First-principles data

Calculations on ZnBeO2 (I-42d) with HSEsol yield a volume of 9 Å3/atom.

Calculations on Cu2ZnO4 (I4_1/amd) with DFT-r2SCAN yield a r2SCAN Boltzmann-transport lattice thermal conductivity κl along the best-conducting direction at 300 K of 32.48 W m-1 K-1.

With r2SCAN+rVV10, we obtain for SrRhBi (Pnma) a bulk modulus of 68 GPa.

Calculations on SrV4O10 (P-1) with DFT-r2SCAN yield a modulus of elasticity in shear of 46 GPa and a tensile modulus of 121 GPa.

As measured, LaFeO3 (Pnma) has a Young's modulus of 213 GPa (ceramic). Calculations on lanthanum iron oxide perovskite (Pnma) with DFT-r2SCAN yield a modulus of elasticity in shear of 81 GPa and a tensile modulus of 211 GPa.

With r2SCAN+rVV10, we obtain for Bi3Se4Br (C2/m) a bulk modulus of 35 GPa.

With DFT-r2SCAN, we obtain for CeTh3O8 (R-3m) a κph,a (300 K, r2SCAN BTE) of 10.45 W m-1 K-1, a b-axis κl at T = 300 K obtained by solving the BTE with the r²SCAN functional of 10.45 W m-1 K-1, a lattice thermal conductivity along [001] at 300 K obtained by solving the BTE with r2SCAN force constants of 9.32 W m-1 K-1, a phonon mean free path at 50% cumulative lattice thermal conductivity at 300 K (BTE, r2SCAN) of 22.7 nm, an average LTC at 300 K excluding isotope scattering, from r2SCAN Boltzmann transport calculations of 10.08 W m-1 K-1 and a r2SCAN BTE 4ph share of heat-carrying phonon scattering at T = 300 K of 3.8 %.

Calculations on Al2AsP (P-4m2) (elements: As and P) with DFT-HSE06 yield a minimum As/P site-exchange energy of -0.03 eV.

With DFT-r2SCAN, we obtain for the (101) surface plane of Ba3Sn2N2 (P2_1/m) a work function φ of 2.2 eV.

Calculations on Hf3SnO8 (P2) with DFT-r2SCAN yield a r2SCAN Boltzmann-transport lattice thermal conductivity κl along the best-conducting direction at 300 K of 13.13 W m-1 K-1 and a κL(isotopically pure)/κL(natural) − 1 (r2SCAN, 300 K) of 0.61 %.

Calculations on CdBi2 (I4_122) with r2SCAN+rVV10 yield a volume of 34 Å3/atom.

With r2SCAN0, we obtain for Ca3Ga4O9 (Cmm2) (remark: without LO-TO splitting) a maximum zone-center phonon frequency (no LO-TO splitting) of 819 1/cm.